Computed values

When VNi2Ag (space group P4/mmm) is calculated with DFT-r2SCAN (remark: doubtful), the mean Fermi velocity is 3.004 10⁵ m/s.

When Pt2CuAl (space group Pmmm) is calculated with DFT-r2SCAN (remark: doubtful), the mean Fermi velocity is 8.912 10⁵ m/s.

We ran SOGGA on Pt3Cu (space group Cmmm) (remark: doubtful) and found that its mean Fermi velocity is 4.785 10⁵ m/s.

When Nb3Zn (space group Pm-3m) is calculated with SCAN (remark: doubtful), the mean Fermi velocity is 3.360 10⁵ m/s.

We ran DFT (LDA) on Ca2AgIn (space group P4/mmm) (remark: doubtful) and found that its mean Fermi velocity is 4.624 10⁵ m/s.

We ran DFT-r2SCAN on Ba2CaAl (space group P4/mmm) (on the lattice of Sr2CaAl) (remark: doubtful) and found that its mean Fermi velocity is 3.302 10⁵ m/s.

We ran DFT-HSE06 on Sr2AgMg (space group P4/mmm) (on the lattice of Sr2AgZn) (remark: doubtful) and found that its mean Fermi velocity is 5.463 10⁵ m/s.

When CaZrCu2 (space group P4/mmm) is calculated with DFT-r2SCAN (remark: doubtful), the mean Fermi velocity is 3.125 10⁵ m/s and the Drude plasma energy (along c) is 2.260 eV.

When hcp Rh (at 12 GPa) is calculated with r²SCAN+rVV10 (remark: doubtful), the mean Fermi velocity is 4.198 10⁵ m/s.

When Lu2PtPd (space group Fm-3m) is calculated with DFT-r2SCAN (remark: doubtful), the mean Fermi velocity is 7.871 10⁵ m/s.

When Au2CuSn (space group Pm) is calculated with DFT (LDA) (remark: doubtful), the mean Fermi velocity is 8.528 10⁵ m/s.

We ran DFT-HSE06 on SrZrPd2 (space group P4/mmm) (-1.5% biaxial strain in the (001) plane, other dimensions held) (remark: doubtful) and found that its mean Fermi velocity is 4.889 10⁵ m/s.

When Sc2ZrZn (space group P4/mmm) is calculated with DFT (LDA), the mean Fermi velocity is 2.463 10⁵ m/s.

We ran optB86b-vdW on Zr2RuIn (space group P4/mmm) (on the lattice of Zr2FeIn) (remark: doubtful) and found that its mean Fermi velocity is 2.654 10⁵ m/s.

When LaScZn2 (space group Fm-3m) is calculated with DFT (LDA), the mean Fermi velocity is 2.780 10⁵ m/s.

We ran DFT-PBEsol on HfTaAl2 (space group P4/mmm) (remark: doubtful) and found that its mean Fermi velocity is 5.292 10⁵ m/s.

We ran DFT-r2SCAN on Zr2C (space group P-3m1) (remark: doubtful) and found that its mean Fermi velocity is 3.271 10⁵ m/s.

When Zr3Te (space group Pm-3m) is calculated with MS0 (remark: doubtful), the mean Fermi velocity is 3.674 10⁵ m/s.

When TiAl (space group P21/m) is calculated with MS-B86bl (remark: doubtful), the mean Fermi velocity is 2.351 10⁵ m/s.

We ran LDA+SOC on Ta2WTi (space group Fm-3m) (on the lattice of Ta2WRu) (remark: doubtful) and found that its mean Fermi velocity is 4.942 10⁵ m/s.

We ran WC on La3Ge (space group Pm-3m) (remark: doubtful) and found that its mean Fermi velocity is 3.491 10⁵ m/s.

We ran LDA (VWN) on ZrS (space group P4/nmm) (+1% biaxial strain in the (001) plane) (remark: doubtful) and found that its mean Fermi velocity is 4.772 10⁵ m/s.

We ran WC on IrPt3 (space group P4/mmm) and found that its mean Fermi velocity is 3.421 10⁵ m/s.

We ran DFT-PBEsol on CdAg3 (space group P-6m2) (remark: doubtful) and found that its mean Fermi velocity is 11.63 10⁵ m/s.